Simulation summary

[r²SCAN] cubic Ta₂Ni₃CuAl₂ (Pn3̄m): volume per atom = 13 Å³/atom
[r²SCAN+rVV10] tetragonal ZrSn₂O₄ (P4/nmm): ρ = 6.51 g/cm^3, decomposition energy (negative if stable) = 66 meV/atom, cohesive energy = 5.87 eV per atom
[LDA+U, by the generalised Bloch theorem] monoclinic tungsten pentoxide (Cm): E(lowest collinear) − E(spin spiral) via the generalized Bloch theorem = 5.9 meV per magnetic atom, spin-spiral wavelength λ (generalised Bloch theorem) = 21 Å
[r²SCAN] orthorhombic Ba₂CuInS₄ (C222): volume per atom = 25 Å³/atom
[r²SCAN+U] rhombohedral Ba₈Mn₃Os₄WO₂₄ (R3̄m): calculated electronic band gap = 1.2 eV
[r²SCAN] AgZn2(PO4)2 (P21/c): ρ = 4.62 g/cm^3, decomposition energy (negative if stable) = 2 meV/atom, cohesive energy = 4.61 eV per atom
[r²SCAN] trigonal AgAl₃O₅ (P3̄m1): ρ = 4.97 g/cm^3, decomposition energy (negative if stable) = 39 meV/atom, cohesive energy = 5.86 eV per atom
[r²SCAN+U+rVV10] monoclinic Bi₂Fe₂O₅ (Cc): ΔHf = -1.3 eV per atom
[r²SCAN] Ba3GaTiN4 (P-1): ρ = 5.36 g/cm^3, decomposition energy (negative if stable) = 37 meV/atom, cohesive energy = 4.68 eV per atom
[r²SCAN+DMFT at 600 K with a fixed double counting, paramagnetic] cubic Cr₃CoNiGeC (F4̄3m), double counting: fixed, bands: r2scan, kelvin: 600: paramagnetic DMFT band gap = 0.0 eV, largest long-lived local moment along one axis in paramagnetic DMFT = 0.98 Bohr magnetons, maximum instantaneous local moment along a single axis (DMFT) = 2.26 Bohr magnetons
[HSE06] monoclinic CaNiScO₄ (P2/c) (remark: the magnetic order is undecided): net magnetization = 0.0 μ_B/atom
[HSE06] orthorhombic silicon tetraiodide (Pbcn): calculated min. direct gap = 3.68 eV
[r²SCAN] (100) tetragonal MgMn₂Ga surface (I4/mmm): γ_surf = 1.2 J/m^2
[r²SCAN] orthorhombic YInW₂N₆ (Pbca): volume per atom = 14 Å³/atom
[r²SCAN] YAlCO (P63mc), (10-10) surface: ionisation energy = 3.8 eV
[HSE06] cubic Ra₂BaWO₆ (Fm3̄m): calculated electronic band gap = 4.1 eV
[r²SCAN] (100) tetragonal Fe₅Ga₃ surface (I4/mmm): γ_surf = 1.8 J/m^2
[r²SCAN] monoclinic Mg₂HfGeO₆ (P2₁/c), treated as non-magnetic: ρ = 5.41 g/cm^3, cohesive energy = 5.94 eV per atom
[r²SCAN] cubic ordered Mg₀.₅Zn₀.₅Mn (Fm3̄m): elastic shear modulus = 40 GPa, Young's modulus = 102 GPa
[HSE06] Zr₂AlN MAX phase: volume per atom = 16 Å³/atom
[r²SCAN+rVV10] monoclinic AuNbSbTe₄ (P2₁/c): volume per atom = 29 Å³/atom
[r²SCAN+U] tetragonal iron(III) fluoride (P4₂/mnm) (remark: not an altermagnet): current spin polarization P (maximized over direction) = 0.00 %, maximum altermagnetic spin splitting = 0.00 eV, average AM spin splitting = 0.000 eV
[r²SCAN+rVV10] Sb4As2Te3 (C2/m): calculated electronic band gap = 0.0 eV
[r²SCAN] trigonal FeZnGa (P3̄m1): volume per atom = 13 Å³/atom
[r²SCAN+U] tetragonal NiAs₂O₆ (P4₂/mnm): ΔHf = -1.3 eV per atom
[r²SCAN+U] monoclinic Na₂SrNi₂O₆ (C2/c): ρ = 4.47 g/cm^3
[r²SCAN] tetragonal K₄CdAsP (I4mm): volume per atom = 34 Å³/atom
[r²SCAN+U+rVV10] triclinic Bi₂CuCoO₆ (P1̄): volume per atom = 13 Å³/atom
[r²SCAN] monoclinic Hf₆Ge (C2/m): ρ = 12.84 g/cm^3, decomposition energy (negative if stable) = 69 meV/atom, cohesive energy = 6.25 eV per atom, density of states at the Fermi level = 0.62 per eV per atom
[r²SCAN+U] FeMoO4 (Pnc2): volume per atom = 11 Å³/atom
[r²SCAN] (001) tetragonal TaFe₅C surface (P4/mmm): γ_surf = 1.9 J/m^2
[diffusion Monte Carlo on cohesion (with LDA's fixed nodes)] orthorhombic Cs₄(CN)Br₃ (Aem2): DMC cohesive energy = 3.69 eV per atom